Computed values

crystal	symmetry	method	density of states within about 0.2 eV of the Fermi level [states/eV per atom]	mean Fermi velocity [10⁵ m/s]	Drude plasma energy (mean over directions) [eV]	resistivity times mean free path, ρλ (mean over directions) [10⁻¹⁶ Ω m²]
ZrMo	Pm-3m, #221	optB88-vdW	1.734	4.468	8.383	4.010